- Sc2HfZr6 (space group C2/m): DFT-r2SCAN bulk modulus 85 GPa